First-principles data

B2 HfCo (space group Pm-3m) was studied in DFT-r2SCAN, where its root-mean-square Fermi velocity equals 5.97 10⁵ m/s, its plasma frequency along a equals 4.70 eV, its plasma frequency along b equals 4.70 eV and its plasma frequency along c equals 4.70 eV.